Calculated properties

At the r²SCAN+rVV10 level, In₃Sb₂Te₃ (R3̄m) shows a spectral width of the hyperbolic region of 0.00 eV, a chroma in the L*a*b* color space of 2, a L* of 87, a CIELAB a* of 0.00, a CIE 1976 colour parameter b* of -2 and a smallest principal plasma frequency ħω_p of 5.05 eV.